cubic Y2O3, Y vacancy, charge 0, spin 1/2, on the Y site with 6 O at a mean 2.28 Å, about C2 symmetry, nucleus: Y with 6 O at 2.16 to 2.57 Å, 2.57 Å from the atom with the most spin, mean of 2 alike
functional: HSE
remark: the isotropic part lacks core polarization
⁸⁹Y isotropic hyperfine coupling constant: 1.13 MHz
anisotropic ⁸⁹Y hyperfine parameter b (A∥ = a + 2b): -0.23 MHz